First-principles data

DFT (r2SCAN) predicts that Ba2Ag4Sn3P in P-4m2, #115 (under +4.5% shear between [110] and [001]) has a density of states within about 0.2 eV of the Fermi level of 0.432 states/eV per atom, an energy relative to the unstrained cell of 3.183 meV/atom and a shear stress of 0.936 GPa.

r2SCAN+D3(BJ)-ATM gives Hf3AuN in Pm-3m (-2% biaxial strain in the (110) plane) a density of states within about 0.2 eV of the Fermi level of 0.524 states/eV per atom, an energy relative to the unstrained cell of 14.00 meV/atom and a mean in-plane stress, positive in tension of -6.916 GPa.

DFT-PBEsol predicts that DyIrAl2 in Cmcm, #63 (remark: not the ground state) has a density of states within about 0.2 eV of the Fermi level of 2.161 states/eV per atom, a spin polarisation near the Fermi level of -74.25 % and a largest spin moment on one atom of 4.719 μB.

DFT (LDA) gives Hf6NiGa2 in P-62m, #189 ([0001] axis strained uniaxially by -1.5%) a density of states within about 0.2 eV of the Fermi level of 1.045 states/eV per atom.

DFT-PBEsol predicts that YZnAl in Imm2 has a density of states within about 0.2 eV of the Fermi level of 0.675 states/eV per atom.

DFT (r2SCAN) predicts that YAu2Ga2 in P4/nmm, #129 has a density of states within about 0.2 eV of the Fermi level of 0.431 states/eV per atom.

DFT (LDA) gives TaCo in Pm-3m, #221 (-3% (001) biaxial strain) (remark: not the ground state) a density of states within about 0.2 eV of the Fermi level of 1.474 states/eV per atom, a mean Fermi velocity of 3.450 10⁵ m/s, a spin polarisation near the Fermi level of -4.38 % and a largest spin moment on one atom of 0.148 μB.

DFT-PBEsol predicts that TiNb3CN3 in R3m (-4.5% biaxial strain in the (10-10) plane) has a density of states within about 0.2 eV of the Fermi level of 0.413 states/eV per atom, an energy relative to the unstrained cell of 82.60 meV/atom and a mean in-plane stress, positive in tension of -28.98 GPa.

hybrid DFT (HSE06) gives Hf3Pb in Cmcm, #63 (in the unit cell of Hf3Sn) a density of states within about 0.2 eV of the Fermi level of 0.568 states/eV per atom.

DFT (r2SCAN) gives Ru3CoPtNi in P4mm, #99 (in the unit cell of Fe3CoPtNi) a density of states within about 0.2 eV of the Fermi level of 1.039 states/eV per atom, a spin polarisation near the Fermi level of -8.60 % and a largest spin moment on one atom of 1.436 μB.

DFT (r2SCAN) predicts that TiWPt2Al4 in Pmm2, #25 has a density of states within about 0.2 eV of the Fermi level of 0.463 states/eV per atom.

AM05 predicts that NpRh2Ge2 in I4/mmm, #139 (+1.5% (110) biaxial strain, out-of-plane dimension fixed) has a density of states within about 0.2 eV of the Fermi level of 2.152 states/eV per atom, a spin polarisation near the Fermi level of 79.28 % and a largest spin moment on one atom of 3.771 μB.

WC gives RhNiCu3Al5 in P4mm, #99 (+2% (100) biaxial strain, out-of-plane dimension fixed) a density of states within about 0.2 eV of the Fermi level of 0.321 states/eV per atom.

r2SCAN+D3(BJ) predicts that HfTiVSe6 in Cm, #8 (+3% [010] uniaxial strain, lateral dimensions fixed) has a density of states within about 0.2 eV of the Fermi level of 0.367 states/eV per atom, a spin polarisation near the Fermi level of 60.32 %, a largest spin moment on one atom of 1.489 μB, an energy relative to the unstrained cell of 6.019 meV/atom and a uniaxial stress, positive in tension of 2.835 GPa.

GAM gives Nb4P5 in I4/m, #87 (+1% (001) biaxial strain, out-of-plane dimension fixed) a density of states within about 0.2 eV of the Fermi level of 0.480 states/eV per atom.

DFT (r2SCAN) predicts that LuNb2Al4 in I4/mmm, #139 has a density of states within about 0.2 eV of the Fermi level of 0.424 states/eV per atom.

DFT (r2SCAN) gives SrMnSb in P4/nmm (at 4.5 GPa) a density of states within about 0.2 eV of the Fermi level of 0.501 states/eV per atom, a spin polarisation near the Fermi level of -87.27 %, a shear modulus (Hill average) of 34.05 GPa, a Young's modulus (Hill average) of 86.76 GPa, an elastic constant C11 of 111.0 GPa and an elastic constant C12 of 42.97 GPa.

HSE12s gives TaW2Al5 in P4/mmm, #123 a density of states within about 0.2 eV of the Fermi level of 0.422 states/eV per atom.

WC predicts that Li4Zn3 in P6/mmm has a density of states within about 0.2 eV of the Fermi level of 0.317 states/eV per atom, a shear modulus (Hill average) of 22.29 GPa, a Young's modulus (Hill average) of 57.52 GPa, an energy relative to the I4/mmm structure of -53.57 meV/atom and a Poisson's ratio (Hill average) of 0.290.

DFT (r2SCAN) gives Hf2Ga3 in Cmcm, #63 ([010] axis strained uniaxially by +0.75%) a density of states within about 0.2 eV of the Fermi level of 0.317 states/eV per atom.

rev-vdW-DF2 predicts that Ba2IrO4 in I4/mmm, #139 (+1% (001) biaxial strain) has a density of states within about 0.2 eV of the Fermi level of 0.575 states/eV per atom, an energy relative to the unstrained cell of 2.805 meV/atom and a mean in-plane stress, positive in tension of 2.607 GPa.

MS-PBEl gives In4SbSe3 in I4/mmm, #139 (-0.5% (001) biaxial strain) a density of states within about 0.2 eV of the Fermi level of 0.367 states/eV per atom.

DFT-PBEsol predicts that PuNi5 in P6/mmm (+0.5% biaxial strain in the (0001) plane) (remark: doubtful) has a density of states within about 0.2 eV of the Fermi level of 2.213 states/eV per atom, a spin polarisation near the Fermi level of 81.42 %, a largest spin moment on one atom of 4.484 μB and an energy relative to the unstrained cell of 0.683 meV/atom.

mBEEF gives Hf3Ga2 in P4/mbm (+1% biaxial strain in the (001) plane) a density of states within about 0.2 eV of the Fermi level of 1.017 states/eV per atom, an energy relative to the unstrained cell of 2.675 meV/atom and a mean in-plane stress, positive in tension of 1.835 GPa.